Calculated properties

Crystal & System & Method & Remark & Coverage-induced change in adsorption energy from the clean surface (positive if weaker) [eV] \\
\hline
HCl adsorbed on Mo(321) precovered with 9.0 Cl per nm² & 1.11 nm² cell & rev-vdW-DF2 & this method missed its lab check on clean surfaces; an adsorbed state may be short-lived; it binds differently on the clean surface & 0.20 \\
adsorbed atomic H on (10$\bar{1}$5)-oriented ruthenium precovered with 2.4 × 10¹⁴ EtCp ligands/cm² & 1.69 nm² of surface per periodic cell & RPBE//rev-vdW-DF2 & the same calculation in rev-vdW-DF2 missed its lab check on clean surfaces; the clean surface's cell may differ in width & 0.21 \\